Computed values

Formula  Space group  Case  Functional  Remark  Result
chalcopyrite LiInSe2  I-42d  -  PET-MAD-S 1.6+D3(BJ) (machine-learned potential)  -  average volume per atom 25.7 A^3/atom
ordered Ba₀.₇₅Sr₀.₂₅Si₂  R32  -  DFT-r2SCAN  -  transverse acoustic velocity v_T in polycrystalline form 3.101 km/s; Debye temperature derived from elastic moduli 350.1 K
Ta₃W₄Ti  Pmm2  -  DFT-r2SCAN  -  average volume per atom 17.0 A^3/atom
ordered In₀.₂₅Ga₀.₂₅Al₀.₅N  R-3m  +2% biaxial strain in the (0001) plane  DFT-r2SCAN  -  computed smallest direct gap 2.786 eV
ordered Mg₀.₂₅Zn₀.₅Cd₀.₂₅S₀.₂₅Te₀.₇₅  Pm  -  AM05  doubtful: it includes the strain energy of another functional's geometry  mixing energy relative to MgZn₃STe₃ and MgCd₃STe₃ in the Pm structure -15.47 meV/atom
ordered WAl₀.₅Ga₀.₅S₄  Cm  +4.5% shear strain between [010] and [100]  PET-OMat-S (machine-learned potential)  -  lowest zone-center optical phonon frequency (negative if imaginary) 78.53 cm⁻¹
Rb2AsCl5  I4mm  -  r2SCAN+D4  doubtful  hole effective mass m_h* harmonically averaged over directions 2.159 m_e
AlGaN2  Cm  -  DFT (LDA)  -  average volume per atom 10.9 A^3/atom
ordered Mg₀.₅Zn₀.₅Hf₂  P4/mmm  -  DFT-PBEsol  -  a 3.142 Å; unit-cell parameter c 12.46 Å; mass density 10.85 g cm⁻³; average nearest-neighbor distance ⟨d_NN⟩ 2.966 Å; mean bond length at the Hf site for 12-fold coordination 3.077 Å
ordered AlAs₀.₅Sb₀.₅  P3m1  +1% biaxial strain in the (0001) plane  TM  -  computed bandgap 0.51 eV
AgCu3Al2  Cmmm  -  EAM (force field)  doubtful: it relaxed to a cell whose proportions differ from the given one's by over 8%  shear modulus (VRH average) 32.75 GPa; E_VRH 89.74 GPa; VRH Poisson's ratio 0.370; polycrystalline longitudinal sound velocity 4.888 km/s; transverse acoustic velocity v_T in polycrystalline form 2.220 km/s; Debye temperature derived from elastic moduli 304.3 K
Ga₄N₃As  P3m1  -  DFT-r2SCAN  -  average volume per atom 13.8 A^3/atom